DFT results

formula	symmetry	theory	result
NiRu3As6P2	P2/m	r2SCAN meta-GGA	elastic constant (C44) 76.2 GPa; elastic constant (C55) 136 GPa; elastic constant (C66) 131 GPa; elastic constant (C15) 1.1 GPa; elastic constant (C25) -2.8 GPa; elastic constant (C35) -9.5 GPa
Pr2ZnMnO6	C2/m	r²SCAN+U	electrons per atom (filled shells, O 2p) 5.0; band centre from the valence band top (filled shells, O 2p) -2.37 eV
CaPdAuBi	F-43m	r2SCAN meta-GGA	reflectance (450 nm) 41 %; reflectance (550 nm) 62 %; reflectance (633 nm) 64 %; reflectance (650 nm) 66 %
MoPO4	Cmcm	r²SCAN+U	distance to the next valence band of its spin 0.00 eV
intermetallic La2AuAl	P4/mmm	r2SCAN meta-GGA	resistivity times mean free path along worst axis 15.8 ×10⁻¹⁶ Ω m²
intermetallic TiCo4Ga	F-43m	r2SCAN meta-GGA	absorption of a small sphere in water (400 to 700 nm) 12 μm²/μm³; absorption of a small sphere in water (700 to 1350 nm) 3.5 μm²/μm³
Cs2HfBr4Cl2	C2/m	r²SCAN+rVV10 shifted to the HSE06 gap	onset of direct absorption at 1 per μm 4.70 eV; theoretical onset above band gap 0.19 eV; onset of direct absorption at 10 per μm 4.76 eV; direct absorption at 589 nm 0.00 per μm; efficiency of an ideal solar cell 0.5 μm thick by direct absorption 0.0 %
BaNbO2(AsO4)	P21/c	r2SCAN meta-GGA	gap slope with pressure -9.6 meV/GPa; theoretical gap slope with log volume 0.57 eV; theoretical least direct gap slope with log volume 0.29 eV; hydrostatic bulk modulus 59.0 GPa
HoNiP (holmium nickel phosphide)	P6_3/mmc	r2SCAN meta-GGA	unscreened plasma energy of free electrons 3.64 eV; least unscreened plasma energy over polarisations 3.15 eV; lowest plasmon 17.68 eV; plasmonic quality −ε1/ε2 at 633 nm 0.13; sunlight absorbed by an opaque piece 54 %; daylight through a 10 nm film 42 %
Bi24O33(AsO4)2	P222	r2SCAN meta-GGA	volume 16.3 Å³/atom
Pd8InSi2 (palladium indium silicide)	C2/m	r2SCAN meta-GGA	mean interband ε2 from 800 to 2500 nm 39
Ba4SrSb3O12	Im-3m	r2SCAN meta-GGA	plasma frequency 2.01 eV; rms Fermi velocity 4.65 ×10⁵ m/s; resistivity times mean free path 57.2 ×10⁻¹⁶ Ω m²